{"compound": "monoclinic hafnia", "system": "Nb_{Hf}–Lu_{Hf} pair, charge -1, spin 1/2, about C1 symmetry, nucleus: Lu with 7 O at 2.15 to 2.34 Å, part of the defect, 3.29 Å from the atom with the most spin", "method": "r2SCAN on HSE06 geometries", "Voronoi atomic spin population ρ [electrons]": 0.000}
{"compound": "baddeleyite (zirconium dioxide)", "system": "Nb_{Zr}–Ga_{Zr} pair, charge -1, spin 1/2, about C1 symmetry, nucleus: Zr with 7 O at 2.06 to 2.27 Å, 3.43 Å from the atom with the most spin", "method": "r2SCAN on HSE06 geometries", "Voronoi atomic spin population ρ [electrons]": 0.009}
{"compound": "rutile stannic oxide", "system": "Sb_{Sn}–Al_{Sn} pair, charge +1, spin 1/2, about C1 symmetry, nucleus: Sn with 6 O at 2.06 to 2.09 Å, 3.67 Å from the atom with the most spin", "method": "DD-PBE0 on HSE06 geometries", "Voronoi atomic spin population ρ [electrons]": -0.001}
{"compound": "diamond cubic silicon", "system": "Crᵢ–Au_{Si} pair, charge -1, spin 2, about Cs symmetry, nucleus: Cr with 9 Si at 2.48 to 2.80 Å and 1 Au at 2.59 Å, part of the defect and with the most spin", "method": "DD-PBE0 on HSE06 geometries", "remark": "sensitive to the k-mesh", "Voronoi atomic spin population ρ [electrons]": 3.363}
{"compound": "zinc blende gallium(III) phosphide", "system": "Ga_{P}, charge -1, spin 1/2, about Cs symmetry, nucleus: Ga with 4 P at 2.36 Å, 6.01 Å from the atom with the most spin, mean of 2 alike", "method": "HSE06", "Voronoi atomic spin population ρ [electrons]": 0.017, "PAW-sphere s spin population of the atom [electrons]": 0.003, "l = 1 component of the spin population in the atom's PAW sphere [electrons]": 0.011, "integrated d spin density inside the atomic PAW sphere [electrons]": 0.004}
{"compound": "zinc blende silicon carbide", "system": "Rh_{Si}, 3C polytype, charge -1, spin 1, about Cs symmetry, nucleus: Rh with 4 C at 2.02 Å, part of the defect and with the most spin", "method": "r2SCAN on HSE06 geometries", "remark": "the ground state is unsure", "Voronoi atomic spin population ρ [electrons]": 0.457}
{"compound": "wurtzite aluminum nitride", "space_group": "P6₃mc, hexagonal", "system": "Y_{Al}–Ti_{Al} pair, charge 0, spin 1/2, about Cs symmetry, nucleus: Y with 5 N at 2.16 to 2.90 Å, part of the defect, 3.14 Å from the atom with the most spin", "method": "r2SCAN on HSE06 geometries", "Voronoi atomic spin population ρ [electrons]": 0.035}
{"compound": "hexagonal lanthana", "space_group": "P3̄m1, trigonal", "system": "Sn_{La}, charge 0, spin 1/2, about C3v symmetry, nucleus: La with 7 O at 2.40 to 2.74 Å, 5.63 Å from the atom with the most spin, mean of 3 alike", "method": "HSE06", "remark": "this charge is never the stable one", "Voronoi atomic spin population ρ [electrons]": 0.002, "l = 1 component of the spin population in the atom's PAW sphere [electrons]": 0.001, "integrated d spin density inside the atomic PAW sphere [electrons]": 0.001}
{"compound": "hafnon (hafnium orthosilicate)", "system": "Y_{Hf}–F_{O} pair, charge -1, spin 1/2, about Cs symmetry, nucleus: Si with 3 O at 1.63 to 1.64 Å and 1 F at 1.95 Å, with the most spin", "method": "r2SCAN on HSE06 geometries", "remark": "this charge is never the stable one", "Voronoi atomic spin population ρ [electrons]": 0.410}
{"compound": "zinc-blende InP", "space_group": "F-43m", "system": "N on P's site next to a vacancy of P, charge 0, spin 1/2, about C1 symmetry, nucleus: In with 3 P at 2.58 to 2.66 Å and 1 In at 3.24 Å, 4.24 Å from the atom with the most spin", "method": "HSE06", "remark": "this charge is never the stable one", "Voronoi atomic spin population ρ [electrons]": 0.078, "PAW-sphere s spin population of the atom [electrons]": 0.031, "l = 1 component of the spin population in the atom's PAW sphere [electrons]": 0.035, "integrated d spin density inside the atomic PAW sphere [electrons]": 0.002}
{"compound": "theta-aluminum oxide", "system": "Mg_{Al}–F_{O} pair, charge -1, spin 1/2, on the O site with 3 Al at a mean 1.83 Å and the Al site with 6 O at a mean 1.93 Å, about C1 symmetry, nucleus: F with 2 Al at 1.85 to 1.89 Å and 1 Mg at 2.14 Å, part of the defect, 1.89 Å from the atom with the most spin", "method": "HSE06", "remark": "this charge is never the stable one", "Voronoi atomic spin population ρ [electrons]": 0.084, "PAW-sphere s spin population of the atom [electrons]": 0.011, "l = 1 component of the spin population in the atom's PAW sphere [electrons]": 0.019}